{"formula": "W(110) (clean surface)", "case": "reaction SiH(NMe2)3 → SiH(NMe2)2* + NMe2* (SiH(NMe2)3 = tris(dimethylamino)silane) at a full inhibitor layer of (dimethylamino)trimethylsilane (bound by SiMe3(NMe2) → SiC5H14N* + ½ H2; 2.0 per nm²), 1.48 nm² cell, gas at 10 Pa", "xc": "transition-state theory on r²SCAN+rVV10", "remark": "not checked against measurements; an unconfirmed saddle; other bonds change too; the inhibitors move aside, over an unknown barrier; the product can fall back, so it assumes a further step that takes 1 s; with estimated vibrations", "log10(net TOF / s⁻¹) at 150 °C, without competing reactions": -23.6, "log10(net TOF / s⁻¹) at 250 °C, without competing reactions": -22.4, "log10(net TOF / s⁻¹) at 350 °C, without competing reactions": -21.5}
{"formula": "w-Al0.67Sc0.33N(0001) capacitor with RuO2-terminated SrRuO3(001) electrodes under short-circuit boundary conditions", "case": "8 cation planes thick, ordered alloy with zigzag chains of the rarer cation, cubic perovskite SrRuO3 strained to fit the film, single domain", "xc": "RPBE on r²SCAN+rVV10 geometries", "remark": "the same calculation in HSE06 missed its lab check; the electrode is strained by up to 6.2%; an electrode reconstructed; an interface reacted; a band edge is near the Fermi level in r2SCAN+rVV10, so carriers may spill into the film", "electron barrier height for polarization directed away from the interface [eV]": 2.44, "n-type SBH (polarization into the interface) [eV]": 1.18, "hole injection barrier at the electrode from which the polarization points away [eV]": 0.05, "hole injection barrier at the electrode to which the polarization points [eV]": 1.31}
{"formula": "the reaction Ta(NH)Cl* → TaCl* + NH* on N-terminated ε-TaN(10-11)", "xc": "optB88-vdW//rev-vdW-DF2", "remark": "the same calculation in rev-vdW-DF2 missed its lab check; the saddle has no imaginary mode on a rigid slab", "energy barrier for the surface reaction from the adsorbed initial state [eV]": 0.79}
{"formula": "gaseous iBu", "case": "name: isobutyl radical", "xc": "ωB97X-D3(BJ)", "net Hirshfeld charge on the CH2 fragment [e]": -0.01, "net Hirshfeld charge on the CH fragment [e]": 0.00, "net charge on each CH3 group from Hirshfeld population analysis [e]": 0.01, "integrated spin density on the CH2 fragment (Hirshfeld partitioning)": 0.85, "integrated spin density on the CH fragment (Hirshfeld partitioning)": 0.10, "ρ_spin per CH3 group (Hirshfeld)": 0.02}
{"formula": "the gas-phase reaction Te(SiMe3)2 → Te(SiMe3) + SiMe3", "xc": "a collision-limit estimate on CCSD(T)//PBE0-D3(BJ)", "remark": "not checked against measurements; spin-orbit coupling is treated only roughly", "common logarithm of an upper bound on the high-pressure-limit rate constant in s⁻¹ at 200 °C": -12.7, "common logarithm of an upper bound on the high-pressure-limit rate constant in s⁻¹ at 300 °C": -7.1, "common logarithm of an upper bound on the high-pressure-limit rate constant in s⁻¹ at 400 °C": -3.1}
{"formula": "H3PO4-facilitated splitting of the Si–N linkage of Si(NH2)2(OH)-N(SiH3)2 (a molecular model of silicon nitride) by water in aqueous media", "case": "3 further explicit waters, etchant at 1 mol/L, associative path", "xc": "LC-ωPBE-D3(BJ)/SMD//B3LYP-D4", "remark": "this method missed its lab check", "Gibbs free energy of the third intermediate (adduct) relative to the separated reactants at 25 °C [kJ mol⁻¹]": -60.0, "G_rel of the 4th intermediate (adduct, 25 °C, separated reactants as reference) [kJ mol⁻¹]": -66.8, "ΔG(TS5, Si-O breaking) at 25 °C relative to separated reactants [kJ mol⁻¹]": -27.0, "Gibbs free energy at 25 °C of adduct intermediate Int5 referenced to the infinitely separated reactants [kJ mol⁻¹]": -54.7, "Gibbs energy of the sixth transition state relative to the separated reactants (Si-O forms, 25 °C) [kJ/mol]": -16.2, "G_rel of intermediate 6 (adduct, 25 °C, zero at isolated reactants) [kJ mol⁻¹]": -32.8}
{"formula": "H-terminated Si(111) (one H per top Si atom) with 2.6 H per nm² replaced by F", "case": "1.15 nm² cell", "xc": "rev-vdW-DF2//r²SCAN+rVV10", "remark": "r2SCAN+rVV10 missed its lab check on level shifts", "change in the vacuum level from the unmodified surface, with potentials aligned deep in the slab [eV]": 0.60}
{"formula": "gas-phase reaction SiH2Me2 → SiHMe2 + H", "xc": "CCSD(T)//PBE0-D3(BJ)", "bond strength as the dissociation enthalpy at T = 298 K [kJ mol⁻¹]": 391.6}